CsCl-type VMn | DFT-PBEsol | electronic density of states near the Fermi level (within about 0.2 eV): 0.360 states/eV per atom | average electron speed at the Fermi level: 5.082 10⁵ m/s | polycrystalline shear modulus in the Voigt-Reuss-Hill approximation: 128.3 GPa | isotropic Young's modulus in the Voigt–Reuss–Hill (VRH) scheme: 331.5 GPa | elastic modulus C11: 531.7 GPa | elastic modulus C12: 131.9 GPa
cubic niobium carbide (F-43m, #216), -0.75% axial strain in the [111] direction | DFT-r2SCAN | electronic density of states near the Fermi level (within about 0.2 eV): 0.443 states/eV per atom | average electron speed at the Fermi level: 5.839 10⁵ m/s | strain energy: 0.563 meV atom⁻¹ | longitudinal stress in uniaxial tension (+) or compression (−): -1.604 GPa
trigonal Ga2 Ge2 Te5 (P-3m1, #164) | optB88-vdW (remark: doubtful) | electronic density of states near the Fermi level (within about 0.2 eV): 0.424 states/eV per atom
AuHg3 (P63/mmc) | DFT (LDA) (remark: doubtful) | electronic density of states near the Fermi level (within about 0.2 eV): 0.341 states/eV per atom
CuTe, sheet, +4.5% biaxial strain in its plane | DFT-r2SCAN | electronic density of states near the Fermi level (within about 0.2 eV): 0.425 states/eV per atom | strain energy: 22.23 meV atom⁻¹ | mean normal membrane stress (tension positive): 2.141 N/m
TaHf2NbC4 (Pmmm) | DFT-r2SCAN | electronic density of states near the Fermi level (within about 0.2 eV): 0.388 states/eV per atom
trigonal B1 Mn1 N2 (P-3m1, #164), at p = 8 GPa | DFT (LDA) | electronic density of states near the Fermi level (within about 0.2 eV): 0.518 states/eV per atom | spin polarization ratio near the Fermi energy: -37.01 % | maximum spin magnetic moment on a single atom: 0.363 μ_B
orthorhombic Ge1 Mo1 Si1 (Cmcm, #63) | DFT-PBEsol (remark: doubtful) | electronic density of states near the Fermi level (within about 0.2 eV): 0.122 states/eV per atom
hexagonal La1 Li1 Ni1 (P-62m, #189) | DFT-PBEsol | electronic density of states near the Fermi level (within about 0.2 eV): 0.619 states/eV per atom
trigonal silicon carbide (P3m1, #156) | DFT (LDA) | electronic density of states near the Fermi level (within about 0.2 eV): 0.195 states/eV per atom
tetragonal Ca3 In2 (P4/mbm, #127), same cell size and shape as Ca3Hg2 | DFT-PBE (remark: doubtful) | electronic density of states near the Fermi level (within about 0.2 eV): 0.872 states/eV per atom
rhombohedral C1 N3 Nb4 (R-3m, #166), [0001], [1-100] shear strain component = +3% | DFT-PBEsol | electronic density of states near the Fermi level (within about 0.2 eV): 0.418 states/eV per atom | strain energy: 6.095 meV atom⁻¹ | shear stress τ: 5.936 GPa
tetragonal Fe1 Ni3 Pt1 Ru3 (P-4m2, #115) | DFT-PBEsol | electronic density of states near the Fermi level (within about 0.2 eV): 1.104 states/eV per atom | spin polarization ratio near the Fermi energy: -5.92 % | maximum spin magnetic moment on a single atom: 2.215 μ_B
monoclinic Al5 Cu1 Pt1 (Cm, #8), same cell size and shape as NiCuAl5 | DFT-PBEsol | electronic density of states near the Fermi level (within about 0.2 eV): 0.319 states/eV per atom
IrAl5 (C2/m) | DFT-PBE | electronic density of states near the Fermi level (within about 0.2 eV): 0.332 states/eV per atom
Re1 S3 Se3 W2, 2D sheet | DFT-PBE (remark: doubtful) | electronic density of states near the Fermi level (within about 0.2 eV): 0.422 states/eV per atom | spin polarization ratio near the Fermi energy: 22.77 %
CaMnPb2 (I-4m2), -1% biaxial strain in the (001) plane | DFT-PBE | electronic density of states near the Fermi level (within about 0.2 eV): 0.667 states/eV per atom | maximum spin magnetic moment on a single atom: 3.669 μ_B | strain energy: 0.931 meV atom⁻¹ | mean biaxial stress (tension positive): -0.673 GPa
ZnSiN2 (P-6m2) | PBE+D3(BJ) | electronic density of states near the Fermi level (within about 0.2 eV): 0.274 states/eV per atom | average electron speed at the Fermi level: 4.970 10⁵ m/s
orthorhombic As3 Cu1 Hf1 Ti1 (Pmm2, #25) | DFT-PBEsol | electronic density of states near the Fermi level (within about 0.2 eV): 0.472 states/eV per atom
cubic tellurium (Pm-3m, #221) | r2SCAN+D3(BJ) | electronic density of states near the Fermi level (within about 0.2 eV): 0.547 states/eV per atom
1T-platinum ditelluride | vdW-DF-cx | electronic density of states near the Fermi level (within about 0.2 eV): 0.434 states/eV per atom
rhombohedral Ag1 Au2 Sn1 (R3m, #160) | DFT-PBEsol | electronic density of states near the Fermi level (within about 0.2 eV): 0.238 states/eV per atom
Hf2Ti2VN5 (C2/m), +2% biaxial strain in the (001) plane | DFT-PBE | electronic density of states near the Fermi level (within about 0.2 eV): 0.392 states/eV per atom
monoclinic C4 Nb2 Ta1 Ti1 (P2/m, #10), +3.6% axial strain in the [010] direction | DFT-PBEsol | electronic density of states near the Fermi level (within about 0.2 eV): 0.350 states/eV per atom | strain energy: 20.45 meV atom⁻¹ | longitudinal stress in uniaxial tension (+) or compression (−): 16.23 GPa
rhombohedral Au2 Li4 Pb1 Sn1 (R3m, #160), same cell size and shape as Li4Au2GaPb | DFT-PBE | electronic density of states near the Fermi level (within about 0.2 eV): 0.241 states/eV per atom
rhombohedral Co1 Ir1 (R-3m, #166), -2.25% (0001) biaxial strain, out-of-plane dimension fixed | PW91 (remark: not the ground state) | electronic density of states near the Fermi level (within about 0.2 eV): 1.399 states/eV per atom | average electron speed at the Fermi level: 3.939 10⁵ m/s | spin polarization ratio near the Fermi energy: -0.56 % | maximum spin magnetic moment on a single atom: 1.184 μ_B
rhombohedral N5 Nb3 V2 (R-3m, #166), at p = 6 GPa | DFT-PBEsol | electronic density of states near the Fermi level (within about 0.2 eV): 0.586 states/eV per atom
Au4VO4 (I-42m), +3% uniaxial strain along [001] | DFT-PBEsol | electronic density of states near the Fermi level (within about 0.2 eV): 0.374 states/eV per atom | strain energy: 2.119 meV atom⁻¹ | longitudinal stress in uniaxial tension (+) or compression (−): 1.666 GPa
orthorhombic Ge2 Hf1 Ni1 (Pmc2_1, #26), (001) in-plane biaxial strain of +0.5% | DFT (LDA) | electronic density of states near the Fermi level (within about 0.2 eV): 0.565 states/eV per atom
tetragonal Fe1 Hf1 Ta2 (P4/mmm, #123) | DFT-PBE | electronic density of states near the Fermi level (within about 0.2 eV): 0.821 states/eV per atom | average electron speed at the Fermi level: 3.885 10⁵ m/s | spin polarization ratio near the Fermi energy: 0.29 % | maximum spin magnetic moment on a single atom: 0.849 μ_B
Au3Sb2Sn (Cmmm) | DFT-PBEsol | electronic density of states near the Fermi level (within about 0.2 eV): 0.456 states/eV per atom
tetragonal C2 Ga1 In1 Mn6 (P4/mmm, #123), (001) in-plane biaxial strain of +1.5% | AM05 | electronic density of states near the Fermi level (within about 0.2 eV): 1.078 states/eV per atom | spin polarization ratio near the Fermi energy: -26.80 % | maximum spin magnetic moment on a single atom: 2.392 μ_B